{"compound": "MoOCl3* on Si-terminated Mo5Si3(110)", "method": "RPBE//rev-vdW-DF2", "remark": "the same calculation in rev-vdW-DF2 missed its lab check on binding energies; a bond is so stretched that an adsorbate may be little more than its pieces", "ΔG_ads (harmonic approximation, 200 °C, 10 Pa) [eV]": -0.05, "ΔG_ads (harmonic approximation, 300 °C, 10 Pa) [eV]": 0.26, "ΔG_ads (harmonic approximation, 400 °C, 10 Pa) [eV]": 0.58}
{"compound": "cyclo[C(CH3)CH2CH2CH2CH] adsorbed on Ir(211)", "method": "optB88-vdW//rev-vdW-DF2", "remark": "the same calculation in rev-vdW-DF2 missed its lab check on binding energies", "ΔG_ads (harmonic approximation, 200 °C, 10 Pa) [eV]": -0.85, "ΔG_ads (harmonic approximation, 300 °C, 10 Pa) [eV]": -0.57, "ΔG_ads (harmonic approximation, 400 °C, 10 Pa) [eV]": -0.29}
{"compound": "adsorbed cyclo-CH2CH2CH2CH2CHCH on the (10-11) surface of ruthenium", "method": "r²SCAN+rVV10//rev-vdW-DF2", "remark": "the same calculation in rev-vdW-DF2 missed its lab check on binding energies", "ΔG_ads (harmonic approximation, 200 °C, 10 Pa) [eV]": -0.77, "ΔG_ads (harmonic approximation, 300 °C, 10 Pa) [eV]": -0.51, "ΔG_ads (harmonic approximation, 400 °C, 10 Pa) [eV]": -0.24}
{"compound": "atomic I adsorbed on Si-terminated hexagonal MoSi2(10-11)", "method": "optB88-vdW//rev-vdW-DF2", "remark": "the same calculation in rev-vdW-DF2 missed its lab check on binding energies; the surface itself rearranges", "ΔG_ads (harmonic approximation, 200 °C, 10 Pa) [eV]": -1.65, "ΔG_ads (harmonic approximation, 300 °C, 10 Pa) [eV]": -1.45, "ΔG_ads (harmonic approximation, 400 °C, 10 Pa) [eV]": -1.24}
{"compound": "WF4 adsorbed on Si-terminated tetragonal WSi2(112)", "method": "r²SCAN+rVV10//rev-vdW-DF2", "remark": "the same calculation in rev-vdW-DF2 missed its lab check on binding energies; some starts fell apart, so it may be short-lived", "ΔG_ads (harmonic approximation, 200 °C, 10 Pa) [eV]": -1.45, "ΔG_ads (harmonic approximation, 300 °C, 10 Pa) [eV]": -1.18, "ΔG_ads (harmonic approximation, 400 °C, 10 Pa) [eV]": -0.92}
{"compound": "N(CH3)3 adsorbed on Al/Co-terminated CoAl(110)", "method": "rev-vdW-DF2", "remark": "this method missed its lab check on binding energies", "ΔG_ads (harmonic approximation, 200 °C, 10 Pa) [eV]": 0.34, "ΔG_ads (harmonic approximation, 300 °C, 10 Pa) [eV]": 0.59, "ΔG_ads (harmonic approximation, 400 °C, 10 Pa) [eV]": 0.83}
{"compound": "Al(CH3)2Cp adsorbed on Al/Rh-terminated RhAl(110)", "method": "optB88-vdW//rev-vdW-DF2", "remark": "the same calculation in rev-vdW-DF2 missed its lab check on binding energies", "ΔG_ads (harmonic approximation, 200 °C, 10 Pa) [eV]": -0.58, "ΔG_ads (harmonic approximation, 300 °C, 10 Pa) [eV]": -0.24, "ΔG_ads (harmonic approximation, 400 °C, 10 Pa) [eV]": 0.08}
{"compound": "TiCl4 on the Si-terminated (111) surface of C54-phase TiSi2", "method": "rev-vdW-DF2", "remark": "this method missed its lab check on binding energies", "ΔG_ads (harmonic approximation, 200 °C, 10 Pa) [eV]": 0.47, "ΔG_ads (harmonic approximation, 300 °C, 10 Pa) [eV]": 0.72, "ΔG_ads (harmonic approximation, 400 °C, 10 Pa) [eV]": 0.96}
{"compound": "CO adsorbed on Mo(111)", "method": "RPBE//rev-vdW-DF2", "remark": "the same calculation in rev-vdW-DF2 missed its lab check on binding energies", "ΔG_ads (harmonic approximation, 200 °C, 10 Pa) [eV]": -0.25, "ΔG_ads (harmonic approximation, 300 °C, 10 Pa) [eV]": -0.01, "ΔG_ads (harmonic approximation, 400 °C, 10 Pa) [eV]": 0.23}
{"compound": "SiClI3 adsorbed on Si-terminated PtSi(011) (axes b < a < c)", "method": "optB88-vdW//rev-vdW-DF2", "remark": "the same calculation in rev-vdW-DF2 missed its lab check on binding energies; a pose with a barely broken bond is lower; some starts fell apart, so it may be short-lived", "ΔG_ads (harmonic approximation, 200 °C, 10 Pa) [eV]": 0.51, "ΔG_ads (harmonic approximation, 300 °C, 10 Pa) [eV]": 0.78, "ΔG_ads (harmonic approximation, 400 °C, 10 Pa) [eV]": 1.04}
{"compound": "SiH2(CH3)2/Co(0001)", "method": "r²SCAN+rVV10//rev-vdW-DF2", "remark": "the same calculation in rev-vdW-DF2 missed its lab check on binding energies; some starts fell apart, so it may be short-lived", "ΔG_ads (harmonic approximation, 200 °C, 10 Pa) [eV]": 0.71, "ΔG_ads (harmonic approximation, 300 °C, 10 Pa) [eV]": 0.92, "ΔG_ads (harmonic approximation, 400 °C, 10 Pa) [eV]": 1.13}
{"compound": "CH3 adsorbed on Si-terminated ZrSi2(021) (axes c < a < b)", "method": "optB88-vdW//rev-vdW-DF2", "remark": "the same calculation in rev-vdW-DF2 missed its lab check on binding energies", "ΔG_ads (harmonic approximation, 200 °C, 10 Pa) [eV]": -1.50, "ΔG_ads (harmonic approximation, 300 °C, 10 Pa) [eV]": -1.26, "ΔG_ads (harmonic approximation, 400 °C, 10 Pa) [eV]": -1.02}
{"compound": "Al(C2H5)Br2 adsorbed on Al/Sc-terminated Al3Sc(111)", "method": "rev-vdW-DF2", "remark": "this method missed its lab check on binding energies; some starts fell apart, so it may be short-lived", "ΔG_ads (harmonic approximation, 200 °C, 10 Pa) [eV]": -0.71, "ΔG_ads (harmonic approximation, 300 °C, 10 Pa) [eV]": -0.44, "ΔG_ads (harmonic approximation, 400 °C, 10 Pa) [eV]": -0.17}
{"compound": "SiClI3 adsorbed on δ-Ni2Si(100) (b < a < c setting) with Ni termination", "method": "RPBE//rev-vdW-DF2", "remark": "the same calculation in rev-vdW-DF2 missed its lab check on binding energies; some starts fell apart, so it may be short-lived", "ΔG_ads (harmonic approximation, 200 °C, 10 Pa) [eV]": 0.82, "ΔG_ads (harmonic approximation, 300 °C, 10 Pa) [eV]": 1.09, "ΔG_ads (harmonic approximation, 400 °C, 10 Pa) [eV]": 1.36}
{"compound": "CH2CCH2/Pt(111)", "method": "r²SCAN+rVV10//rev-vdW-DF2", "remark": "the same calculation in rev-vdW-DF2 missed its lab check on binding energies", "ΔG_ads (harmonic approximation, 200 °C, 10 Pa) [eV]": -1.48, "ΔG_ads (harmonic approximation, 300 °C, 10 Pa) [eV]": -1.20, "ΔG_ads (harmonic approximation, 400 °C, 10 Pa) [eV]": -0.93}
{"compound": "AlF adsorbed on Rh(211)", "method": "rev-vdW-DF2", "remark": "this method missed its lab check on binding energies", "ΔG_ads (harmonic approximation, 200 °C, 10 Pa) [eV]": -2.66, "ΔG_ads (harmonic approximation, 300 °C, 10 Pa) [eV]": -2.42, "ΔG_ads (harmonic approximation, 400 °C, 10 Pa) [eV]": -2.19}
{"compound": "SiBr2I2* on Si-terminated NbSi2(10-12)", "method": "r²SCAN+rVV10//rev-vdW-DF2", "remark": "the same calculation in rev-vdW-DF2 missed its lab check on binding energies", "ΔG_ads (harmonic approximation, 200 °C, 10 Pa) [eV]": 0.62, "ΔG_ads (harmonic approximation, 300 °C, 10 Pa) [eV]": 0.89, "ΔG_ads (harmonic approximation, 400 °C, 10 Pa) [eV]": 1.16}
{"compound": "TiCl4* on Si-terminated TiSi(210) (cell axes b < c < a)", "method": "r²SCAN+rVV10//rev-vdW-DF2", "remark": "the same calculation in rev-vdW-DF2 missed its lab check on binding energies", "ΔG_ads (harmonic approximation, 200 °C, 10 Pa) [eV]": -1.10, "ΔG_ads (harmonic approximation, 300 °C, 10 Pa) [eV]": -0.83, "ΔG_ads (harmonic approximation, 400 °C, 10 Pa) [eV]": -0.57}
{"compound": "C2H6* on Al-terminated Al3Ta(110)", "method": "rev-vdW-DF2", "remark": "this method missed its lab check on binding energies", "ΔG_ads (harmonic approximation, 200 °C, 10 Pa) [eV]": 0.73, "ΔG_ads (harmonic approximation, 300 °C, 10 Pa) [eV]": 0.91, "ΔG_ads (harmonic approximation, 400 °C, 10 Pa) [eV]": 1.09}
{"compound": "adsorbed N2 on the Si-terminated (011) surface of MnP-type RhSi (axis convention b < a < c)", "method": "rev-vdW-DF2", "remark": "this method missed its lab check on binding energies", "ΔG_ads (harmonic approximation, 200 °C, 10 Pa) [eV]": 0.76, "ΔG_ads (harmonic approximation, 300 °C, 10 Pa) [eV]": 0.92, "ΔG_ads (harmonic approximation, 400 °C, 10 Pa) [eV]": 1.09}
{"compound": "NO adsorbed on CsCl-type RuSi(110) with Ru/Si termination", "method": "r²SCAN+rVV10//rev-vdW-DF2", "remark": "the same calculation in rev-vdW-DF2 missed its lab check on binding energies", "ΔG_ads (harmonic approximation, 200 °C, 10 Pa) [eV]": -0.72, "ΔG_ads (harmonic approximation, 300 °C, 10 Pa) [eV]": -0.48, "ΔG_ads (harmonic approximation, 400 °C, 10 Pa) [eV]": -0.25}
{"compound": "SiH4/W(110)", "method": "RPBE//rev-vdW-DF2", "remark": "the same calculation in rev-vdW-DF2 missed its lab check on binding energies", "ΔG_ads (harmonic approximation, 200 °C, 10 Pa) [eV]": -0.98, "ΔG_ads (harmonic approximation, 300 °C, 10 Pa) [eV]": -0.73, "ΔG_ads (harmonic approximation, 400 °C, 10 Pa) [eV]": -0.50}
{"compound": "CH3(ads) on NiAl(110) with Al/Ni termination", "method": "optB88-vdW//rev-vdW-DF2", "remark": "the same calculation in rev-vdW-DF2 missed its lab check on binding energies", "ΔG_ads (harmonic approximation, 200 °C, 10 Pa) [eV]": -0.36, "ΔG_ads (harmonic approximation, 300 °C, 10 Pa) [eV]": -0.12, "ΔG_ads (harmonic approximation, 400 °C, 10 Pa) [eV]": 0.12}
{"compound": "Al(dmap)I2 adsorbed on Al-terminated θ-CuAl2(001)", "system": "dmap: 1-dimethylamino-2-propoxide", "method": "r²SCAN+rVV10//rev-vdW-DF2", "remark": "the same calculation in rev-vdW-DF2 missed its lab check on binding energies; some starts fell apart, so it may be short-lived", "ΔG_ads (harmonic approximation, 200 °C, 10 Pa) [eV]": -0.72, "ΔG_ads (harmonic approximation, 300 °C, 10 Pa) [eV]": -0.43, "ΔG_ads (harmonic approximation, 400 °C, 10 Pa) [eV]": -0.14}
{"compound": "SiO(ads) on NiSi(111) with Ni/Si termination", "method": "r²SCAN+rVV10//rev-vdW-DF2", "remark": "the same calculation in rev-vdW-DF2 missed its lab check on binding energies", "ΔG_ads (harmonic approximation, 200 °C, 10 Pa) [eV]": -2.54, "ΔG_ads (harmonic approximation, 300 °C, 10 Pa) [eV]": -2.28, "ΔG_ads (harmonic approximation, 400 °C, 10 Pa) [eV]": -2.02}
{"compound": "(CH3)2NNH2/Ni(111)", "method": "optB88-vdW//rev-vdW-DF2", "remark": "the same calculation in rev-vdW-DF2 missed its lab check on binding energies", "ΔG_ads (harmonic approximation, 200 °C, 10 Pa) [eV]": -0.10, "ΔG_ads (harmonic approximation, 300 °C, 10 Pa) [eV]": 0.18, "ΔG_ads (harmonic approximation, 400 °C, 10 Pa) [eV]": 0.44}
{"compound": "MoO2Br* on Si-terminated Mo3Si(110)", "method": "optB88-vdW//rev-vdW-DF2", "remark": "the same calculation in rev-vdW-DF2 missed its lab check on binding energies", "ΔG_ads (harmonic approximation, 200 °C, 10 Pa) [eV]": -2.84, "ΔG_ads (harmonic approximation, 300 °C, 10 Pa) [eV]": -2.54, "ΔG_ads (harmonic approximation, 400 °C, 10 Pa) [eV]": -2.23}
{"compound": "cyclo[CH(SiH3)CHCHCHCH] adsorbed on Sc/Si-terminated ScSi(010) (axes c < a < b)", "method": "optB88-vdW//rev-vdW-DF2", "remark": "the same calculation in rev-vdW-DF2 missed its lab check on binding energies; the program warned about an electronic state", "ΔG_ads (harmonic approximation, 200 °C, 10 Pa) [eV]": -0.91, "ΔG_ads (harmonic approximation, 300 °C, 10 Pa) [eV]": -0.62, "ΔG_ads (harmonic approximation, 400 °C, 10 Pa) [eV]": -0.33}
{"compound": "HCl adsorbed on Al-terminated γ-TiAl(110)", "method": "rev-vdW-DF2", "remark": "this method missed its lab check on binding energies", "ΔG_ads (harmonic approximation, 200 °C, 10 Pa) [eV]": 0.70, "ΔG_ads (harmonic approximation, 300 °C, 10 Pa) [eV]": 0.89, "ΔG_ads (harmonic approximation, 400 °C, 10 Pa) [eV]": 1.08}
{"compound": "Si-terminated CoSi2(111) slab with adsorbed cyclo[C(CH2CH3)(SiH3)CHCHCHCH]", "method": "r²SCAN+rVV10//rev-vdW-DF2", "remark": "the same calculation in rev-vdW-DF2 missed its lab check on binding energies", "ΔG_ads (harmonic approximation, 200 °C, 10 Pa) [eV]": 0.68, "ΔG_ads (harmonic approximation, 300 °C, 10 Pa) [eV]": 0.94, "ΔG_ads (harmonic approximation, 400 °C, 10 Pa) [eV]": 1.19}
{"compound": "Al(N(CH3)2)2Cl on Al-terminated RuAl(100)", "method": "optB88-vdW//rev-vdW-DF2", "remark": "the same calculation in rev-vdW-DF2 missed its lab check on binding energies", "ΔG_ads (harmonic approximation, 200 °C, 10 Pa) [eV]": -1.64, "ΔG_ads (harmonic approximation, 300 °C, 10 Pa) [eV]": -1.31, "ΔG_ads (harmonic approximation, 400 °C, 10 Pa) [eV]": -0.99}